Computed values

formula	system	functional	remark	electron Schottky barrier shift (positive if the effective work function rises) [eV]
Cl interstitial in a Ti3AlC(001)/monoclinic HfO2(001)/Ti3AlC(001) stack	d = 1.9 Å from the electrode's outermost plane, interface 1, 7.5×10¹³ cm^-2	DFT-r2SCAN	one site in one model; another form of the defect shifts it differently; only its sign was checked against measurements	-0.04
Cl_O in an amorphous-HfO2 stack with TiN(001) electrodes on both sides	N = 8.6×10¹³ cm⁻², 2.4 Å from the electrode's outermost plane at interface 1, site with 2 Hf and 1 Ti bonds	DFT-HSE06	one site in one model; includes a wider rearrangement of the stack; only its sign was checked against measurements	-0.11
N on O's site in a stack of monoclinic HfO2(010) between Mo(110) electrodes	4.4 Å from the electrode's outer plane at interface 1, in the monoclinic HfO2, at a site bonded to 3 Hf, 9.4×10¹³ per cm²	DFT-r2SCAN	one site in one model; only its sign was checked against measurements	0.27